Br⁻ production by DEA to gas-phase InBr₂I with InBrI as the neutral fragment was studied in CCSD(T)//ωB97X-D3(BJ) (remark: not checked against measurements), where its thermodynamic threshold energy at 0 K equals -0.13 eV. Br⁻ production by DEA to gas-phase SiCl₂Br₂ with SiCl₂Br as the neutral fragment was studied in ωB97M-V//ωB97X-D3(BJ) (remark: not checked against measurements), where its thermodynamic threshold energy at 0 K equals 0.62 eV. Within B2GP-PLYP-D3(BJ)//ωB97X-D3(BJ), the gas-phase dissociative electron attachment e⁻ + AlMe2(OSiH3) → AlMe(OSiH3) + CH3⁻ (remark: not checked against measurements) is found to have a thermodynamic threshold energy at 0 K of 3.49 eV. Within CCSD(T)//ωB97X-D3(BJ), the gas-phase dissociative ionization e⁻ + ReO → Re⁺ + O + 2 e⁻ (remark: not checked against measurements; a large triples correction; a ground state's spin is unsure; lacks the spin-orbit correction) is found to have a thermodynamic threshold energy at 0 K of 12.56 eV.